Calculated properties

[HSE06] alpha-quartz SiO2 (P3221), B on Si's site next to P on Si's site, net spin 1 μB at charge -1 and 0 μB at charge -2, in a metastable form at charge -1 (remark: one charge is never the lowest (negative U); the pair isn't bound at some charges; such energies were too low in their lab check): vertical photoionization energy for electron emission from charge state -2 = 4.93 eV, classical (Franck-Condon) emission energy for radiative hole capture at charge -2 = 2.90 eV
[HSE06] α-Al2O3, H–Si defect pair (H_i–Si_Al), spin magnetic moments of 1 and 0 μB in charge states -1 and -2, respectively, metastable in charge state -2 (remark: such energies were too low in their lab check): vertical photoionization energy for electron emission from charge state -2 = 2.71 eV, classical (Franck-Condon) emission energy for radiative hole capture at charge -2 = 5.41 eV
[DD-r2SCAN] B4 ZnO, substitutional Os impurity at the Zn site (OsZn), spin magnetic moments of 2 and 3 μB in charge states +2 and +1, respectively, metastable in charge state +2 (remark: a lower electronic state was found; the spin is unsure; such values missed their lab check): vertical photoionization energy for electron emission from charge state +1 = 2.18 eV, classical (Franck-Condon) emission energy for radiative hole capture at charge +1 = 1.17 eV
[r²SCAN] hexagonal BN, B-on-N antisite (BN), μ_tot(q = -1) = 1 μB, μ_tot(q = -2) = 0 μB (remark: such energies were too low in their lab check): vertical photoionization energy for electron emission from charge state -2 = 1.82 eV, classical (Franck-Condon) emission energy for radiative hole capture at charge -2 = 2.97 eV
[HSE06] zinc-blende GaAs (F-43m), Zn on Ga's site next to a vacancy of Ga, net spin 0 μB at charge -2 and 1 μB at charge -3 (remark: the same atoms are lower as another defect; the spin is unsure; a lower electronic state was found; the pair isn't bound at some charges; such energies were too low in their lab check): vertical photoionization energy for electron emission from charge state -3 = 0.87 eV, classical (Franck-Condon) emission energy for radiative hole capture at charge -3 = 0.48 eV
[HSE06] m-ZrO2, substitutional Ni impurity at the Zr site (NiZr), μ_tot(q = 0) = 2 μB, μ_tot(q = -1) = 1 μB (remark: the same atoms are lower as another defect; the host also self-traps holes; such energies were too low in their lab check): vertical hole photoionization energy of the defect in charge state 0 = 2.39 eV
[HSE06] zinc-blende GaSb (F-43m, No. 216), Sb-on-Ga antisite (SbGa), μ_tot(q = +1) = 1 μB, μ_tot(q = 0) = 0 μB (remark: such energies were too low in their lab check): vertical photoionization energy for electron emission from charge state 0 = 0.16 eV, classical (Franck-Condon) emission energy for radiative hole capture at charge 0 = 0.60 eV, vertical hole photoionization energy of the defect in charge state +1 = 0.72 eV
[HSE06] diamond cubic Si (Fd-3m, No. 227), O–N defect pair (O_i–N_i), μ_tot(q = 0) = 1 μB, μ_tot(q = -1) = 0 μB (remark: one charge is never the lowest (negative U); such energies were too low in their lab check): vertical photoionization energy for electron emission from charge state -1 = 0.35 eV, classical (Franck-Condon) emission energy for radiative hole capture at charge -1 = 0.79 eV
[HSE06] HfZrO4 (Pc), Fe on Hf's site, net spin 4 μB at charge +2 and 5 μB at charge +1, in a metastable form at charge +1 (remark: the same atoms are lower as another defect; a lower electronic state was found; the host also self-traps holes; such energies were too low in their lab check): vertical hole photoionization energy of the defect in charge state +2 = 1.91 eV
[HSE06] rutile (TiO2), substitutional Cu impurity at the Ti site (CuTi), μ_tot(q = +1) = 4 μB, μ_tot(q = 0) = 3 μB (remark: the same atoms are lower as another defect; depends on the cell's size; the host also self-traps holes; such energies were too low in their lab check): vertical hole photoionization energy of the defect in charge state +1 = 1.58 eV
[HISS] tetragonal SrTiO3 (I4/mcm, No. 140), substitutional Mo impurity at the Ti site (MoTi), μ_tot(q = +1) = 1 μB, μ_tot(q = 0) = 2 μB (remark: depends on the cell's size; may include a distortion of the host itself; such values missed their lab check): vertical photoionization energy for electron emission from charge state 0 = 2.04 eV, classical (Franck-Condon) emission energy for radiative hole capture at charge 0 = 2.02 eV
[HSE06] 4H-SiC, F–Si defect pair (F_i–Si_C), at the h site of C, total magnetic moment 0 μ_B for q = +1 and 1 μ_B for q = 0, metastable configuration for q = +1 (remark: one charge is never the lowest (negative U); such energies were too low in their lab check): vertical photoionization energy for electron emission from charge state 0 = 2.79 eV, classical (Franck-Condon) emission energy for radiative hole capture at charge 0 = 0.35 eV
[r²SCAN] rutile GeO2 (P4_2/mnm, No. 136), substitutional As impurity at the Ge site (AsGe), μ_tot(q = 0) = 1 μB, μ_tot(q = -1) = 0 μB (remark: one charge is never the lowest (negative U); one charge would lose its carrier to a band; such energies were too low in their lab check): vertical photoionization energy for electron emission from charge state -1 = 0.95 eV, classical (Franck-Condon) emission energy for radiative hole capture at charge -1 = 1.55 eV
[DD-r2SCAN] InGaZnO4 (P2/m, No. 10), Zn–N defect pair (ZnGa–NO), no cation disorder, O site with first shell of 2 Ga + 2 Zn at mean distance 2.03 Å, net spin moment 1 μB in charge state -1 and 0 μB in charge state -2 (remark: the pair isn't bound at some charges; such values missed their lab check): vertical photoionization energy for electron emission from charge state -2 = 1.94 eV, classical (Franck-Condon) emission energy for radiative hole capture at charge -2 = 2.14 eV
[HSE06] β-Ga2O3 (C2/m, No. 12), vacancy–S defect pair (VO–SO), O sites with 3 Ga ligands, mean bond length 1.91 Å, and 3 Ga ligands, mean bond length 1.91 Å, net spin moment 1 μB when the charge is +1 and 0 μB when it is 0, metastable geometry at charge 0 (remark: one charge is never the lowest (negative U); such energies were too low in their lab check): vertical photoionization energy for electron emission from charge state 0 = 2.89 eV
[DD-r2SCAN] wurtzite GaN (P63mc), Fe on Ga's site next to a vacancy of N, net spin 4 μB at charge 0 and 3 μB at charge -1 (remark: such values missed their lab check): vertical photoionization energy for electron emission from charge state -1 = 1.72 eV, classical (Franck-Condon) emission energy for radiative hole capture at charge -1 = 1.97 eV